The band of the Si-O stretch of OH bonded to Si (mixed with the bend of OH bonded to Si; motion of the slab's own bonds; the lower in wavenumber of 2 such; one mode per cell) at the reacting site after the step O-SiMe3* + AlMe3 → O-AlMe2* + SiMe4 (earlier: SiMe3(NMe2) binds at O-H and loses NMe2 as HNMe2) on α-cristobalite SiO2(101) with 4.9 single silanols per nm² (1.6 nm² cell) was studied in PBEsol (remark: not checked against measurements; the product may have lower forms), where its out-of-plane IR intensity per cell equals 2.9 km/mol.